the gas-phase reaction SeF2 + NH3 → SeF(NH2) + HF; ωB97M(2)//PBE0-D3(BJ) (remark: not checked against measurements); ΔH(298 K) of reaction: -51.4 kJ/mol
gas-phase reaction Zn(C2H5)I → ZnI + C2H5; RPBE//PBE0-D3(BJ) (remark: not checked against measurements); enthalpy change for the reaction at 298 K: 235.6 kJ/mol
gas-phase reaction Al(CH3CH(CH2)CH3)2(CH2CHCH2) → AlH(CH3CH(CH2)CH3)(CH2CHCH2) + CH3C(CH2)CH3; rev-vdW-DF2//PBE0-D3(BJ) (remark: the same calculation in ωB97M-V missed its lab check); enthalpy change for the reaction at 298 K: 89.2 kJ/mol
gas-phase reaction Rh(EtCp)(chd) → Rh(chd) + EtCp, chd: 1,3-cyclohexadiene; CCSD(T)//PBE0-D3(BJ) (remark: not checked against measurements; a structure keeps a stray imaginary mode); enthalpy change for the reaction at 298 K: 473.7 kJ/mol
gas-phase ligand exchange SiH(N(CH3)2)3 + AlH3 → SiH2(N(CH3)2)2 + AlH2(N(CH3)2); r²SCAN-D4//ωB97X-D3(BJ) (remark: not checked against measurements); molar reaction enthalpy Δ_rH at T = 298 K: -32.2 kJ/mol
the gas-phase reaction GaH2(NMe2) → GaH3 + MeN=CH2; ωB97M(2)//PBE0-D3(BJ) (remark: not checked against measurements); ΔH(298 K) of reaction: 150.4 kJ/mol
gas-phase reaction Ru(C2H5)Cp(CO)2 + Si(OH)4 → Ru(OSi(OH)3)(C2H5)(CO)2 + CpH, second reactant: a molecular model of a silanol, in a model with no Si-H; surface modeled: silica; PBE0-D3(BJ)//ωB97X-D3(BJ) (ωB97X-V for some structures) (remark: not checked against measurements; the new group bends back onto the metal, which a surface may not allow); molar reaction enthalpy Δ_rH at T = 298 K: 129.1 kJ/mol
gas-phase reaction RuO4 + Si(NH2)3 → RuO3 + Si(O)(NH2)3, second reactant: a molecular model of a K centre, which is a threefold Si with an unpaired electron; surface modeled: silicon nitride; CCSD(T)//ωB97X-D3(BJ) (remark: not checked against measurements; the pair has a much lower bound form, so the molecule may stay on the site instead); molar reaction enthalpy Δ_rH at T = 298 K: -124.9 kJ/mol
gas-phase reaction Cu(acac)2 → Cu(CH3C(O)CHCO)(acac) + CH3, acac: acetylacetonate; ωB97M-V//PBE0-D3(BJ) in PySCF (remark: not checked against measurements); enthalpy change for the reaction at 298 K: 320.2 kJ/mol
gas-phase reaction SiH3Br → SiH2Br + H; rev-vdW-DF2//PBE0-D3(BJ) (remark: not checked against measurements); enthalpy change for the reaction at 298 K: 368.2 kJ/mol
gas-phase reaction AlH2(iPr-amd) → AlH(iPr-amd) + H, iPr-amd: N,N'-diisopropylacetamidinate; CCSD(T)//PBE0-D3(BJ) (remark: not checked against measurements); enthalpy change for the reaction at 298 K: 366.4 kJ/mol
gas-phase reaction MoO2F2 → MoO2F + F; r²SCAN+rVV10//PBE0-D3(BJ); enthalpy change for the reaction at 298 K: 567.6 kJ/mol